Calculated properties

r2SCAN meta-GGA gives an In atom (bonded to 5 O at 2.02 to 2.27 Å) in amorphous In-Ga oxide (In:Ga = 3:1) (defect-free, quenched sample 5) (remark: such values missed their lab check, which had only other elements; a learned potential made the glass) a ¹¹⁵In C_Q of -147 MHz and an EFG tensor asymmetry of 0.11.
r2SCAN meta-GGA gives an In atom (bonded to 6 O; 3.84 Å from the defect) at an O vacancy holding one H (charge -1; as H on metal; the missing O was bonded to 3 In and 1 Ga; nearest metals In at 1.9 Å, Ga at 2.1 Å, In at 2.1 Å, In at 2.6 Å and In at 3.3 Å) in amorphous In-Ga oxide (In:Ga = 2:1) (remark: such values missed their lab check, which had only other elements; a learned potential made the glass; the structure isn't a minimum in HSE06; it may ionize in a larger cell; metals trap two of the electrons, and in HSE06 such forms are almost never as stable as charge +1) a ¹¹⁵In C_Q of 245 MHz and an EFG tensor asymmetry of 0.47.
LAK on r²SCAN geometries predicts that an In atom (bonded to 6 O; 3.62 Å from the defect) at interstitial H (charge +1; as a hydroxyl; nearest metals Zn at 2.5 Å, In at 2.8 Å, In at 2.9 Å, In at 3.0 Å and In at 3.0 Å) in amorphous oxide with a metal composition of In:Ga:Zn = 10:1:1 (remark: such values missed their lab check, which had only other elements; a learned potential made the glass; the structure isn't a minimum in HSE06; includes a lasting rearrangement of the glass) has a ¹¹⁵In C_Q of 114 MHz.
HSE06 on r²SCAN geometries predicts that an In atom (bonded to 6 O at 2.01 to 2.58 Å) in a-InZnO (In:Zn = 2:1) (defect-free, quenched sample 8) (remark: such values missed their lab check, which had only other elements; a learned potential made the glass; the sign means little, as η is near 1) has a ¹¹⁵In C_Q of -360 MHz.
r2SCAN meta-GGA predicts that an In atom (bonded to 6 O; 2.93 Å from the defect) at interstitial H (charge -1; as a hydroxyl; nearest metals Zn at 2.7 Å, Ga at 2.7 Å, Ga at 2.9 Å, In at 2.9 Å and Ga at 3.2 Å) in amorphous oxide with a metal composition of In:Ga:Zn = 1:3:2 (remark: such values missed their lab check, which had only other elements; a learned potential made the glass; metals trap two of the electrons, and in HSE06 such forms are almost never as stable as charge +1) has a ¹¹⁵In C_Q of 265 MHz and an EFG tensor asymmetry of 0.43.
HSE06 on r²SCAN geometries gives an In atom (bonded to 5 O; 3.44 Å from the defect) at an O vacancy with one H 3.7 Å away (charge -1; as H on metal; the missing O was bonded to 4 In; the metals nearest to the vacant site are Ga at 1.7 Å, In at 1.7 Å, In at 1.8 Å, In at 3.2 Å and Zn at 3.6 Å) in amorphous oxide with a metal composition of In:Ga:Zn = 4:1:1 (remark: such values missed their lab check, which had only other elements; a learned potential made the glass; it may ionize in a larger cell; metals trap two of the electrons, and in HSE06 such forms are almost never as stable as charge +1) a ¹¹⁵In C_Q of 176 MHz.
r2SCAN meta-GGA predicts that an In atom (bonded to 5 O; 3.43 Å from the defect) at interstitial H (charge -1; as a hydroxyl; nearest metals Ga at 2.4 Å, Ga at 2.4 Å, Ga at 2.5 Å, In at 2.6 Å and Ga at 3.1 Å) in a-InGaO (In:Ga = 1:2) (remark: such values missed their lab check, which had only other elements; a learned potential made the glass; metals trap two of the electrons, and in HSE06 such forms are almost never as stable as charge +1; includes a lasting rearrangement of the glass) has a ¹¹⁵In C_Q of -217 MHz and an EFG tensor asymmetry of 0.80.
HSE06 on r²SCAN geometries gives an In atom (bonded to 6 O; to 5 O without the defect; 2.77 Å from the defect) at interstitial H (charge -1; as a hydroxyl; nearest metals Zn at 2.6 Å, In at 2.6 Å, In at 2.7 Å, In at 2.8 Å and In at 2.8 Å) in amorphous In-Zn oxide (In:Zn = 5:1) (remark: such values missed their lab check, which had only other elements; a learned potential made the glass; it may ionize in a larger cell; metals trap two of the electrons, and in HSE06 such forms are almost never as stable as charge +1; includes a lasting rearrangement of the glass) a ¹¹⁵In C_Q of 217 MHz.
HSE06 on r²SCAN geometries predicts that an In atom (bonded to 5 O at 2.04 to 2.18 Å) in amorphous In-Ga-Zn oxide (In:Ga:Zn = 1:4:1) (defect-free, quenched sample 7) (remark: such values missed their lab check, which had only other elements; a learned potential made the glass) has a ¹¹⁵In C_Q of 87 MHz.
LAK on r²SCAN geometries predicts that an In atom (bonded to 5 O; 3.71 Å from the defect) at an O vacancy holding one H (charge +1; as H on metal; the missing O was bonded to 3 Ga; nearest metals Ga at 1.7 Å, Ga at 2.0 Å, Ga at 2.3 Å, Ga at 3.3 Å and In at 3.5 Å) in a-InGaO (In:Ga = 1:1) (remark: such values missed their lab check, which had only other elements; a learned potential made the glass) has a ¹¹⁵In C_Q of -221 MHz.
LAK on r²SCAN geometries gives an In atom (bonded to 5 O; 3.99 Å from the defect) at an O vacancy with two H 4.1 and 4.2 Å away (charge 0; as two H on metals; the missing O was bonded to 4 In; the metals nearest to the vacant site are In at 2.3 Å, In at 2.6 Å, In at 2.6 Å, In at 2.8 Å and Zn at 3.0 Å) in amorphous In-Zn oxide (In:Zn = 1:2) (remark: such values missed their lab check, which had only other elements; a learned potential made the glass) a ¹¹⁵In C_Q of 225 MHz.
r2SCAN meta-GGA gives an In atom (bonded to 7 O; 3.95 Å from the defect) at an O vacancy with one H 2.5 Å away (charge -1; as H on metal; the missing O was bonded to 3 In; the metals nearest to the vacant site are In at 1.9 Å, In at 2.2 Å, In at 2.4 Å, In at 2.5 Å and Ga at 3.6 Å) in amorphous oxide with a metal composition of In:Ga:Zn = 5:1:6 (remark: such values missed their lab check, which had only other elements; a learned potential made the glass; it may ionize in a larger cell; metals trap two of the electrons, and in HSE06 such forms are almost never as stable as charge +1; includes a lasting rearrangement of the glass) a ¹¹⁵In C_Q of -173 MHz and an EFG tensor asymmetry of 0.78.
HSE06 on r²SCAN geometries predicts that an In atom (bonded to 5 O; 3.53 Å from the defect) at interstitial H (charge -1; as H on metal; nearest metals Zn at 1.6 Å, Zn at 1.7 Å, Zn at 2.7 Å, In at 2.9 Å and Zn at 3.2 Å) in amorphous In-Zn oxide (In:Zn = 1:3) (remark: such values missed their lab check, which had only other elements; a learned potential made the glass; usually not the lowest form at this charge; includes a lasting rearrangement of the glass) has a ¹¹⁵In C_Q of -124 MHz.
r2SCAN meta-GGA gives an In atom (bonded to 5 O at 2.07 to 2.15 Å) in amorphous oxide with a metal composition of In:Ga:Zn = 3:2:1 (defect-free, quenched sample 3) (remark: such values missed their lab check, which had only other elements; a learned potential made the glass) a ¹¹⁵In C_Q of 195 MHz and an EFG tensor asymmetry of 0.61.
LAK on r²SCAN geometries gives an In atom (bonded to 4 O; to 5 O without the defect; 2.51 Å from the defect) at an O vacancy with one H 2.5 Å away (charge -1; as H on metal; the missing O was bonded to 4 In; the metals nearest to the vacant site are In at 1.9 Å, In at 2.0 Å, In at 2.5 Å, In at 2.7 Å and Ga at 3.6 Å) in underdense amorphous InGaZnO4 of density 5.53 g/cm³ (remark: such values missed their lab check, which had only other elements; a learned potential made the glass; metals trap two of the electrons, and in HSE06 such forms are almost never as stable as charge +1; includes a lasting rearrangement of the glass) a ¹¹⁵In C_Q of 269 MHz.
HSE06 on r²SCAN geometries gives an In atom (bonded to 4 O; to 5 O without the defect; 2.61 Å from the defect) at an O vacancy (charge +2; the missing O was bonded to 1 In, 1 Ga and 1 Zn; nearest metals Ga at 1.9 Å, Zn at 2.0 Å, In at 2.6 Å, Ga at 3.3 Å and Ga at 3.3 Å) in amorphous oxide with a metal composition of In:Ga:Zn = 2:1:2 (remark: such values missed their lab check, which had only other elements; a learned potential made the glass; includes a lasting rearrangement of the glass) a ¹¹⁵In C_Q of 285 MHz.
r2SCAN meta-GGA predicts that an In atom (bonded to 5 O; 2.95 Å from the defect) at interstitial H (charge +1; as a hydroxyl; nearest metals Zn at 2.3 Å, Zn at 2.3 Å, Zn at 2.6 Å, Zn at 2.9 Å and In at 3.0 Å) in a-InZnO (In:Zn = 1:1) (remark: such values missed their lab check, which had only other elements; a learned potential made the glass; the sign means little, as η is near 1) has a ¹¹⁵In C_Q of 181 MHz and an EFG tensor asymmetry of 0.91.
LAK on r²SCAN geometries predicts that an In atom (bonded to 5 O; 2.48 Å from the defect) at interstitial H (charge -1; as H on metal; nearest metals Ga at 1.5 Å, In at 2.5 Å, Ga at 2.8 Å, Ga at 2.9 Å and Ga at 3.2 Å) in amorphous In-Ga oxide (In:Ga = 1:5) (remark: such values missed their lab check, which had only other elements; a learned potential made the glass; usually not the lowest form at this charge) has a ¹¹⁵In C_Q of 125 MHz.
r2SCAN meta-GGA predicts that an In atom (bonded to 5 O at 2.08 to 2.20 Å) in In2O3 in the amorphous phase (defect-free, quenched sample 6) (remark: such values missed their lab check, which had only other elements; a learned potential made the glass) has a ¹¹⁵In C_Q of 260 MHz and an EFG tensor asymmetry of 0.78.
r2SCAN meta-GGA predicts that an In atom (bonded to 5 O and 1 H; to 5 O without the defect; 2.20 Å from the defect) at interstitial H (charge -1; as H on metal; nearest metals In at 1.9 Å, In at 2.2 Å, Ga at 2.8 Å, Zn at 2.9 Å and In at 2.9 Å) in amorphous oxide with a metal composition of In:Ga:Zn = 3:1:1 (remark: such values missed their lab check, which had only other elements; a learned potential made the glass; usually not the lowest form at this charge) has a ¹¹⁵In C_Q of -252 MHz and an EFG tensor asymmetry of 0.71.